{"formula": "CsLiMnTe2", "sg": "I-4m2, No. 119", "case": "under biaxial strain of +1.6% in the (001) plane, other dimensions fixed", "xc": "PBEsol+U", "remark": "not the ground state", "maximum local spin moment [Bohr magnetons]": 4.542}
{"formula": "CuAgMnSnSe4", "sg": "I-4, No. 82", "xc": "HSE06 hybrid DFT", "maximum local spin moment [Bohr magnetons]": 4.528}